Computed values

formula & symmetry & method & remark & highest zone-center phonon frequency [cm-1] \\
\hline
Ba$_4$AsSe$_2$Cl & #10 & GGA-PBEsol & without LO-TO splitting & 144 \\